At the r2SCAN+rVV10 level, a (112) slab of CdZnTe2 (P-4m2, No. 115) (top layer Te, then CdZn) shows a specific surface energy of 0.4 J m⁻².